Simulation summary

DFT (r2SCAN) gives Ir on W's site in amorphous W50Si20N30 (mean over sites) (remark: not checked against measurements; a learned potential made the glass; the glass settled further at some sites; sites were chosen for an easy hop of the host's atom) a binding energy of the solute–V_W pair at neighbouring sites (positive = bound) of 0.35 eV.
transition-state theory on rev-vdW-DF2 with r²SCAN+rVV10's prefactor predicts that a lone Al ad-atom directly on GaN(101̄0), with no layer in between (remark: the same calculation in r2SCAN+rVV10 missed its lab check on barriers) has a per-path rate constant for hopping in the lowest-barrier direction at 25 °C of 4.4e+06 s⁻¹, a per-path rate constant for hopping in the lowest-barrier direction at 100 °C of 6.8e+07 s⁻¹, a per-path rate constant for hopping in the lowest-barrier direction at 250 °C of 1.5e+09 s⁻¹ and a per-path rate constant for hopping in the lowest-barrier direction at 400 °C of 8.8e+09 s⁻¹.
r²SCAN+rVV10 gives wurtzite AlN co-doped with Mg (4.17% of cation sites) and Ge (4.17% of cation sites) (stress-free, one quasi-random Al44Mg2Ge2N48 cell, single domain) (remark: not checked against measurements) a C11 of 397 GPa, a C12 of 138 GPa, a C13 of 105 GPa, a C33 of 375 GPa and a C44 of 119 GPa.
TASK on r²SCAN geometries predicts that Al-substituted 3C-SiC (F-43m) at a doping level of 1.5×10²¹ atoms/cm³ (3.12% of C lattice positions) (periodic array of neutral dopants, at the undoped r2SCAN lattice, no spin-orbit coupling) (remark: not checked against measurements) has a shift upon doping of the lowest component of the split minority-spin CBM of -0.098 eV, a spectral weight, lowest split CBM level (minority spin) of 29 %, a doping-induced shift of the second-lowest level of the split conduction band edge (minority spin) of 0.100 eV and a spectral weight of the second-lowest CBM-derived level (minority spin) of 66 %.
DFT (r2SCAN) gives a Zn atom (bonded to 4 O; 2.46 Å from the defect) at interstitial H (charge -1; as a hydroxyl; nearest metals Zn at 2.4 Å, Zn at 2.5 Å, Zn at 2.7 Å, In at 3.2 Å and Ga at 3.3 Å) in low-density amorphous InGaZnO₄ (5.53 g/cm³) (remark: not checked against measurements; a learned potential made the glass; it may ionize in a larger cell; metals trap two of the electrons, and in HSE06 such forms are almost never as stable as charge +1; includes a lasting rearrangement of the glass; without the cell's charged background, about 0.2 eV higher per unit of positive charge; with the core hole its sign may differ) a ΔEB(Zn 1s, initial state) with respect to the pristine-film Zn average of 0.36 eV and an initial-state Zn 1s core-level binding energy shift relative to the same atom in the defect-free structure of 0.37 eV.
r²SCAN+rVV10 gives the reaction SiHCl3(g) → SiHCl2* + Cl* (dissociative adsorption) at two neighbouring rebonded atoms at a step's foot (bare Ge and bare Ge) on stepped Si(001)-(2×1) with rebonded SB steps, H-terminated except at the reaction site (4.73 nm² cell) (remark: not checked against measurements) a reactant adsorption energy (negative if bound) of -0.40 eV and a reaction energy ΔE, separated reactants → product of -1.80 eV.
DFT (PBEsol) gives randomly distributed O interstitials in Ni₂Si (Pnma) (6.2 per 100 lattice sites) a density of 7.33 g/cm3 and a volume change relative to the perfect crystal with the same number of lattice sites (uncertainty at least 0.5 percentage points) of 5.4 %.
r²SCAN on HSE06 geometries predicts that substitutional zinc neighboring substitutional tin (Zn(Si)–Sn(Si)) in diamond cubic Si (Fd3̄m) (charge -1, spin 1/2, about C3v symmetry, nucleus: Zn with 3 Si at 2.33 to 2.34 Å and 1 Sn at 2.66 Å, part of the defect, 2.66 Å from the atom with the most spin) has a ⁶⁷Zn quadrupolar coupling constant CQ of 42.0 MHz and a net unpaired spin inside the atomic Voronoi polyhedron of 0.143 electrons.